Computed values

At the r2SCAN level, Na2WTcO6 in P21/c shows an energy above the lowest-energy combination of other phases of 16 meV atom⁻¹. At the r2SCAN+rVV10 level, Cd₃AsI₃ in Pmm2, orthorhombic shows a crystallographic density Dx of 5.17 g/cm3 and a cohesive energy (E_coh) of 2.13 eV atom⁻¹. At the r2SCAN+rVV10 level, TiSBr in F4̄3m, cubic shows a crystallographic density Dx of 4.07 g/cm3 and a cohesive energy (E_coh) of 4.70 eV atom⁻¹. At the r2SCAN+rVV10 level, SrBi₂O₆ in P3̄1m, trigonal shows a net magnetic moment μ of 0.00 μB/atom. At the PBE level, Sc₂Ir in Fddd, orthorhombic shows a net magnetic moment μ of 0.00 μB/atom. At the HSE06 level, CsCuCd₂Se₃ in P4₂/mmc, tetragonal shows a calculated Eg of 0.79 eV. At the r2SCAN level, Sc2Pd2In in Immm shows a calculated Eg of 0.00 eV. According to r2SCAN, GdPd₇ in Fm3̄m, cubic has a crystallographic density Dx of 11.64 g/cm3, an energy above the lowest-energy combination of other phases of -7 meV atom⁻¹, a cohesive energy (E_coh) of 4.52 eV atom⁻¹ and an electronic density of states at the Fermi level N(EF) of 0.90 per eV per atom.